First-principles data

| Crystal | Space group | Case | Theory | Remark | Result |
|---|---|---|---|---|---|
| lithium tantalum niobium sulfide Li2TaNbS6 | R3 | +2% (0001) biaxial strain, out-of-plane dimension fixed | PBE | - | strain energy E_s 5.358 meV per atom; mean in-plane normal stress in the tension-positive convention 2.099 GPa |
| indium gallium selenide In3GaSe4 | - | nanosheet, strained +1% along both in-plane axes | PBEsol | - | IP 5.91 eV |
| Ge4SSe3 | Pmc2_1 | -3% strain along [100], no Poisson relaxation | rev-vdW-DF2 | - | average nearest-neighbour interatomic distance 2.514 Å; shortest Se nearest-neighbour distance 2.566 Å; longest Se–neighbour distance in the first coordination sphere 2.613 Å |
| Fe-Co-Ni compound FeCo2Ni | P4/mmm | - | PET-OMat-S (machine-learned potential) | - | lowest optical phonon frequency at Γ (imaginary shown as negative) 184.1 cm^-1 |
| Zr2FeCu3 | R-3m | on the lattice of Zr2FePt3 | WC | - | density of states within about 0.2 eV of the Fermi energy 1.213 states/eV per atom; electron spin polarization in an energy window around E_F -24.21 %; largest on-site spin moment 1.968 μ_B |
| Bi2PrO4Br | P4/mmm | in the unit cell of PrBi2O4I | PBE+U | - | net magnetic moment μ 0.25 μ_B/atom |
| NbWSSe3 | P3m1 | +2% biaxial strain in the (0001) plane, other dimensions held | r²SCAN+D3(BJ) | - | density of states within about 0.2 eV of the Fermi energy 0.493 states/eV per atom; strain energy E_s 11.52 meV per atom; mean in-plane normal stress in the tension-positive convention 4.435 GPa |
| Cu2InGaO4 | P-3m1 | - | MACE-MPA-0 (machine-learned potential) | - | G_VRH 43.81 GPa; isotropic Young's modulus in the Voigt–Reuss–Hill (VRH) scheme 118.1 GPa; elastic modulus C11 176.9 GPa; elastic modulus C12 83.60 GPa; elastic modulus C13 87.22 GPa; elastic modulus C33 336.9 GPa |
| strontium silver gold phosphide Sr2AgAuP2 | P-6m2 | - | PBEsol | doubtful: it includes the strain energy of another functional's geometry | E_form -0.86 eV atom⁻¹ |
| indium scandium aluminum nitride InScAl2N4 | P3m1 | in the unit cell of InGaAl2N4 | HSE06 | - | calculated min. direct gap 2.845 eV |
| Mg-Au-Cu compound Mg6AuCu | P4/mmm | - | PET-OMat-S (machine-learned potential) | - | V/N 19.1 Å^3/atom |
| Ge2STe | Cm | - | PBEsol | - | lattice parameter a 7.129 Å; cell parameter along the b axis 3.982 Å; c 6.801 Å; D_calc 5.557 g/cm³; average nearest-neighbour interatomic distance 2.593 Å; β angle of the conventional unit cell 109.3 deg |